First-principles data

1. F6 In1 Mn1 V1 (P312): HSE06 highest spin magnetic moment among all atomic sites 4.643 μ_B
2. C4 Hf1 Si3 (Amm2), ordered variant in Pm: HSE06 calculated band-gap energy 1.85 eV
3. MgPb4SSe4 (I4/m), +1% biaxial strain in the (001) plane, other dimensions held: PET-OMAD-S (machine-learned potential) strain energy Es 2.187 meV/atom, half-trace of the in-plane stress tensor (compression negative) 1.281 GPa
4. Ca1 O5 Pb2 (P-1): r2SCAN ρ_calc 7.487 g/cm³, mean nearest-neighbour (NN) spacing 2.154 Å, lattice parameter along the a axis 5.700 Å, unit-cell parameter b 6.385 Å, cell length c 7.759 Å, mean distance between the Pb site and its first-shell neighbors 2.168 Å
5. Ti5Co4Al (P4/mmm): PET-OMat-S (machine-learned potential) formation energy per atom -0.38 eV/atom
6. As1 Sb1 Zn1 (P3m1): HSE06 average DOS within approximately ±0.2 eV of the Fermi level 0.318 states/eV per atom, Fermi-surface average of vF 9.603 10⁵ m/s
7. C13H16Ru (P2_12_12_1), under 8 GPa: HLE17 electron effective mass 4.79 m0
8. C1 F1 N2 Sc1 (Cmcm): SevenNet-0 (machine-learned potential) formation energy per atom -1.56 eV/atom
9. Ge1 I6 Mn2 (P-31m): r2SCAN+rVV10 bulk elastic modulus 19 GPa
10. CsPbCO3H (P-6m2), under 4.5 GPa: WC calculated min. direct gap 0.955 eV
11. InGa4PAs4 (R3m), at 2 GPa: GW (G0W0@r2SCAN) calculated band-gap energy 1.21 eV
12. Ba1 Hf2 O6 Sr1 (P4/mmm): SevenNet-l3i5 (machine-learned potential) mean atomic volume 14.5 Å3/atom
13. Al5 Cu4 Mn1 (P4/mmm): PBEsol (remark: doubtful) spin polarisation of the electronic states near the Fermi level -38.63 %, magnetocrystalline anisotropy energy (positive for an easy axis) 0.006 meV/atom, volumetric magnetocrystalline anisotropy Kmc (positive for easy axis, negative for easy plane) 0.077 MJ/m³
14. Al4InGaP4As2 (Cm), +3% uniaxial strain along [001]: MACE-MPA-0 (machine-learned potential) strain energy Es 6.428 meV/atom, longitudinal stress in uniaxial tension (+) or compression (−) 3.042 GPa
15. monoclinic copper germanium sulphide (Cc), strained +3.38% in shear between [001] and [010]: r2SCAN strain energy Es 2.567 meV/atom, shear stress τ 1.331 GPa
16. Mn1 O4 Zn3 (Pmmm): PBEsol formation energy per atom -1.31 eV/atom
17. C8H5FN2O6 (P-1): HISS+SOC calculated min. direct gap 4.407 eV
18. Al1 Ga2 N4 Sc1 (Pmm2): WC electron effective mass 0.28 m0
19. C6H10N2O4 (Ibam), under 2 GPa: HSE06+D3 longest O bond length in the first coordination shell 1.264 Å, relative volume variation -6.131 %
20. Zn2Hg2STe3 (P3m1): LAK (remark: doubtful: it includes the strain energy of another functional's geometry) formation energy per atom -0.31 eV/atom
21. Re2 S3 Te5 Ti2 (P3m1): r2SCAN (remark: doubtful: it includes the strain energy of another functional's geometry) formation energy per atom -0.44 eV/atom
22. Mg4 Rb1 Sb3 (P4/mmm): PBEsol+D3(BJ) (remark: doubtful: it includes the strain energy of another functional's geometry) formation energy per atom -0.43 eV/atom
23. Cd5 S2 Se2 Te1 (C2/m): HSE06 average DOS within approximately ±0.2 eV of the Fermi level 0.055 states/eV per atom
24. Pd3Al (P63/mmc): PBEsol softest optical mode frequency at q = 0 (negative if unstable) -81.39 1/cm